Computed values

- unsupported ultrathin film of alpha-phase Al2O3 (corundum, R-3c) consisting of 8 cation layers parallel to (0001), Miller indices referred to a 4.8 × 4.8 × 13.0 Å cell, 3 H2O adsorbed per 20 Å² surface cell on each side: r2SCAN+rVV10 (remark: not checked against measurements) E_rel (refs. bulk R-3c α phase and free H2O, 0 K) -112.7 meV per cation